Computed values

1T-vanadium(II) chloride (P-3m1, No. 164) / PBE+D3(BJ) (remark: not the ground state) / density 3.204 g/cc / ⟨dNN⟩ 2.472 Å / lattice parameter along the a axis 3.606 Å / cell parameter along the c axis 5.607 Å / average of the 3 shortest interatomic distances from the Cl site 2.472 Å; vs measured: density 3.09 g/cm³ (hexagonal), a = 3.601, c = 5.835 Å (CdI2 type)
titanium iron iodide TiFeI6 (R3, No. 146) / rVV10 / density 5.169 g/cc / ⟨dNN⟩ 2.791 Å / lattice parameter along the a axis 6.996 Å / average of the 6 shortest interatomic distances from the Fe site 2.822 Å
Al2NCl (Pmn21) / rev-vdW-DF2 / density 2.533 g/cc / ⟨dNN⟩ 2.099 Å / lattice parameter along the a axis 2.960 Å / b-axis length 10.20 Å / cell parameter along the c axis 4.489 Å / avg. 1NN shell distance (Al site) 2.175 Å
thallium silver iodide TlAgI2 (P4/mmm, No. 123) / PBEsol / density 7.776 g/cc / ⟨dNN⟩ 3.348 Å / lattice parameter along the a axis 3.874 Å / cell parameter along the c axis 8.053 Å / average of the 8 shortest interatomic distances from the Ag site 3.293 Å
Be3CaO4 (Amm2) / PBE / density 2.778 g/cc / ⟨dNN⟩ 1.679 Å / lattice parameter along the a axis 2.877 Å / b-axis length 6.967 Å / cell parameter along the c axis 7.817 Å / average of the 4 shortest interatomic distances from the Ca site 2.131 Å
manganese gold zinc nitride Mn6AuZnN2 (P4/mmm, No. 123) / LDA / density 9.799 g/cc / ⟨dNN⟩ 2.018 Å / lattice parameter along the a axis 3.727 Å / cell parameter along the c axis 7.562 Å / average of the 12 shortest interatomic distances from the Au site 2.711 Å
Ge3Sb4 (P63/m, No. 176) / PBE / density 4.845 g/cc / ⟨dNN⟩ 2.740 Å / lattice parameter along the a axis 11.24 Å / cell parameter along the c axis 4.415 Å / average of the 3 shortest interatomic distances from the Sb site 2.754 Å
ScAlN2 (P4/mmm) / PBE / density 4.066 g/cc / ⟨dNN⟩ 2.166 Å / lattice parameter along the a axis 3.063 Å / cell parameter along the c axis 4.352 Å / average of the 6 shortest interatomic distances from the Al site 2.169 Å
rock-salt lanthanum nitride, under biaxial strain of +1% in the (001) plane / PBEsol / density 6.928 g/cc / ⟨dNN⟩ 2.606 Å / shortest bond length from La to its first coordination sphere 2.606 Å / distance from lanthanum to the furthest atom in its first coordination sphere 2.652 Å / strain perpendicular to the (001) plane -0.754 %; vs measured: unstrained LaN (cubic, Fm-3m): density 6.73 g/cm³ (298 K)
Ge2TiSiN4 (I-4) / r²SCAN / density 4.357 g/cc / ⟨dNN⟩ 1.917 Å / lattice parameter along the a axis 4.961 Å / cell parameter along the c axis 8.587 Å / average of the 4 shortest interatomic distances from the Ti site 1.924 Å
indium aluminum arsenide In3AlAs4 (Cc, No. 9) / PBE / density 4.982 g/cc / ⟨dNN⟩ 2.577 Å / lattice parameter along the a axis 14.87 Å / b-axis length 8.588 Å / cell parameter along the c axis 7.427 Å / interaxial angle β in the conventional cell 109.4 deg
vanadium titanium silicide VTi3Si8 (Pmm2, No. 25) / PBEsol / density 4.263 g/cc / ⟨dNN⟩ 2.478 Å / lattice parameter along the a axis 3.485 Å / b-axis length 3.556 Å / cell parameter along the c axis 13.18 Å / average of the 10 shortest interatomic distances from the V site 2.593 Å
cadmium zinc telluride CdZnTe2 (Cm, No. 8) / r²SCAN / density 5.651 g/cc / ⟨dNN⟩ 2.700 Å / lattice parameter along the a axis 16.57 Å / b-axis length 4.458 Å / cell parameter along the c axis 7.767 Å / interaxial angle β in the conventional cell 117.5 deg
cadmium mercury sulfide CdHg5S6 (C2, No. 5) / PBE / density 6.950 g/cc / ⟨dNN⟩ 2.410 Å / lattice parameter along the a axis 20.19 Å / b-axis length 4.534 Å / cell parameter along the c axis 7.095 Å / interaxial angle β in the conventional cell 105.8 deg
TlSbZr2O6 (Amm2, No. 38) / PBEsol / density 7.003 g/cc / ⟨dNN⟩ 2.092 Å / lattice parameter along the a axis 8.227 Å / b-axis length 5.813 Å / cell parameter along the c axis 5.994 Å / average of the 4 shortest interatomic distances from the Zr site 2.050 Å
TiSeTe (Pm, No. 6) / PBE+D3(BJ) / density 5.987 g/cc / ⟨dNN⟩ 2.607 Å / lattice parameter along the a axis 6.200 Å / b-axis length 3.555 Å / cell parameter along the c axis 13.03 Å / interaxial angle β in the conventional cell 100.5 deg; vs measured: TiSeTe (CdI2 type, P-3m1): density 5.79 g/cm³ (X-ray diffraction)
HfSSe (P63mc, No. 186) / PBE+D3(BJ) / density 6.904 g/cc / ⟨dNN⟩ 2.579 Å / lattice parameter along the a axis 3.660 Å / average of the 6 shortest interatomic distances from the Hf site 2.602 Å
MgHg2S2Se (P3m1, No. 156) / PBE / density 5.851 g/cc / ⟨dNN⟩ 2.550 Å / lattice parameter along the a axis 4.252 Å / cell parameter along the c axis 10.30 Å / average of the 4 shortest interatomic distances from the Hg site 2.614 Å
ruthenium nickel silicide RuNi4Si10 (Immm, No. 71) / PBE / density 4.979 g/cc / ⟨dNN⟩ 2.350 Å / lattice parameter along the a axis 3.861 Å / b-axis length 5.481 Å / cell parameter along the c axis 19.44 Å / average of the 8 shortest interatomic distances from the Ru site 2.433 Å
NiSb3 (Im-3), -1.5% biaxial strain in the (110) plane / PBE / density 7.225 g/cc / ⟨dNN⟩ 2.567 Å / shortest bond length from Ni to its first coordination sphere 2.559 Å / distance from nickel to the furthest atom in its first coordination sphere 2.594 Å / strain perpendicular to the (110) plane 1.348 %
intermetallic CoAu2InSn (P3m1, No. 156) / PBE / density 10.88 g/cc / ⟨dNN⟩ 2.753 Å / lattice parameter along the a axis 4.501 Å / cell parameter along the c axis 5.972 Å / average of the 11 shortest interatomic distances from the Sn site 3.092 Å
PbGeSiO6 (P2) / PBE / density 4.085 g/cc / ⟨dNN⟩ 1.728 Å / lattice parameter along the a axis 5.499 Å / b-axis length 6.077 Å / cell parameter along the c axis 5.586 Å / interaxial angle β in the conventional cell 118.4 deg
α-calcium fluoride / PBE / density 3.093 g/cc / ⟨dNN⟩ 2.388 Å / lattice parameter along the a axis 5.514 Å / minimum nearest-neighbour distance for Ca 2.388 Å; vs measured: density 3.18 g/cm³ (CaF2 type), a = 5.464 Å (298 K)
PbGeZr2O6 (P4/mmm) / PBEsol / density 6.656 g/cc / ⟨dNN⟩ 2.219 Å / lattice parameter along the a axis 4.115 Å / cell parameter along the c axis 8.226 Å / average of the 6 shortest interatomic distances from the Zr site 2.057 Å